First-principles data

## Sr2BiMnSe5 (space group Cmc21)
r²SCAN+rVV10 results
formation enthalpy: -1.35 eV/atom

## orthorhombic Ag₂BiF₅ (space group Pnma)
r²SCAN shifted to the HSE06 gap with spin–orbit coupling results
long-wavelength refractive index: 1.84
electronic part of the relative permittivity (εel): 3.37
RI at 589 nm: 1.87
Δn(λ → ∞): 0.018
Δn at 589 nm: 0.021
reciprocal dispersive power: 32

## tetragonal Y₂Ir₅P₂ (space group P4/mmm)
r²SCAN results
Y 4d contribution to N(EF) in states per eV per Y atom: 0.13
Ir 5d contribution to N(EF) in states per eV per Ir atom: 0.37
P 3p contribution to N(EF) in states per eV per P atom: 0.092

## monoclinic Ra₂Cu₂PaSe₅ (space group C2/m)
r²SCAN+rVV10 results
shortest Cu–Se bond length: 2.44 angstrom
shortest Pa–Se bond length: 2.82 angstrom
shortest Ra–Se bond length: 3.25 angstrom

## La2YP3 (space group P-3m1)
HSE results
calculated electronic band gap: 0.00 eV

## ThFe2Al10 (space group Cmcm)
r²SCAN results
average volume of thorium atoms by Bader partitioning: 22.6 Å^3
average volume of iron atoms by Bader partitioning: 24.1 Å^3
average volume of aluminum atoms by Bader partitioning: 13.4 Å^3

## monoclinic PbMoCl₆ (space group C2/c)
r²SCAN+U+rVV10 results
net spin moment: 0.00 μB/atom

## V2WSi2 (space group P4/mbm)
r²SCAN results
formation enthalpy: -0.40 eV/atom